Q: What does HSE06 give for Sr3PbSe4 [Pmmm, No. 47] (remark: without LO-TO splitting)?
A: The highest phonon wavenumber at q = 0 (without LO–TO splitting) is 157 cm^-1.

Task: estimate the HSEsol result for Y3InO6 [R3, No. 146].
Answer: S-wave velocity of the polycrystalline material 3.403 km/s and Debye temperature from elastic constants 474.0 K

Task: estimate the r²SCAN result for ordered Mg0.5Zn0.5Hf0.5Zr0.5 [P4mm, No. 99].
Answer: average volume per atom 20.4 Å³ per atom

Q: What does r²SCAN give for ordered Ba0.5Sr0.5HfO3 [R3, No. 146] (under 5 GPa) (remark: without LO-TO splitting)?
A: The highest phonon wavenumber at q = 0 (without LO–TO splitting) is 701 cm^-1.

Task: estimate the LDA result for SiTe2 [Ibam, No. 72] (+1.5% equibiaxial strain in (001)).
Answer: lowest Γ-point phonon frequency excluding acoustic modes (imaginary reported as negative) 42.65 cm^-1

Q: What does PET-OMat-S (machine-learned potential) give for MgIr3 [Imm2] (-2.25% biaxial strain in the (001) plane, other dimensions held) (remark: without LO-TO splitting)?
A: The highest phonon wavenumber at q = 0 (without LO–TO splitting) is 368 cm^-1.

Q: What does HLE16 give for Cs2TeS2 [Cmc21] (remark: doubtful)?
A: The effective mass of electrons is 0.83 m_e.

Task: estimate the HSE06 result for tetragonal ZrO2.
Answer: calculated min. direct gap 5.757 eV
In experiments on ZrO2 (tetragonal, P42/nmc), the smallest direct gap is 5.87 eV (film, nanostructure, 5 nm layers in Al2O3 nanolaminate, Al2O3 absorption subtracted, optical transmission and reflection).

Q: What does r2SCAN+D3(BJ)-ATM+SOC give for Mg2La4TlGaN2 [I4/mmm]?
A: The formation energy from the elements is -0.87 eV atom⁻¹.

Task: estimate the LDA result for BiSbSTe2 [P2/m].
Answer: average volume per atom 29.0 Å³ per atom

Task: estimate the SG4 result for PtPbAsO6 [P312, No. 149].
Answer: calculated VBM–CBM gap 0.00 eV

Task: estimate the MACE-MPA-0 (machine-learned potential) result for SrLiCu2 [R-3m].
Answer: average volume per atom 22.0 Å³ per atom